Simulation summary

PBEsol+D3 gives cubic BiIn4Sb3 (No. 215) a volume of 35.1 Å³/atom. r²SCAN predicts that NiPSe3 (C2/m) (+3.6% biaxial strain in the (001) plane) (remark: not the ground state) has a largest spin moment on one atom of 1.391 μB.